Calculations on orthorhombic As2 S1 Sc3 (Immm, orthorhombic) with r²SCAN (remark: without LO-TO splitting) yield an ω_max(Γ) of 277 1/cm.